Simulation summary

With HISS, we obtain for Pt3Cd (Pm-3m, no. 221) (on the lattice of Pt3Ag) an average DOS within approximately ±0.2 eV of the Fermi level of 0.721 states/eV per atom. Calculations on TaFeIrZn (F-43m) with DFT (r2SCAN) yield an average DOS within approximately ±0.2 eV of the Fermi level of 0.136 states/eV per atom. With MS-PBEl, we obtain for Lu2BiTe (R-3m, no. 166) an average DOS within approximately ±0.2 eV of the Fermi level of 0.383 states/eV per atom and an average Fermi velocity of 6.802 10⁵ m/s. With TM, we obtain for Y3Sb2Se (P-3m1, no. 164) an average DOS within approximately ±0.2 eV of the Fermi level of 0.292 states/eV per atom.